- Al₃Cu₂, (0001)-oriented film, slab thickness of about 10 Å: PW91 calculated band gap 0.0 eV
- disilicon dinitride oxide in Cmc2₁, (010) face, t_film = 5.5 Å: PBE0@PBE ionization potential 7.7 eV
- TaNbSSe3 in P3m1: PBE+D3(BJ) lattice constant a 3.395 Å, lattice constant c 24.37 Å
- Al₃GaPSb₃ in Cm, (010) face, t_film = 6.3 Å: HSE06 (remark: doubtful: the step to a band edge, which was taken from another method's bands, may not hold here) ionization potential 5.4 eV
- Sb₂STe₂, neutral S monovacancy in a sheet, 35-atom supercell: PBEsol height between the outermost atoms 7.078 Å, mean outward shift of the defect site's first shell of neighbours -0.006 Å, largest shift of a host atom 0.090 Å
- ZnMgSi₂O₆ in R3: PBEsol electron effective mass 0.38 m_e
- thiospinel Co₂ZnS₄: PET-OMat-S (machine-learned potential) volume 16 Å³/atom
- TaW₂ in P3̄m1: PBE volume 17 Å³/atom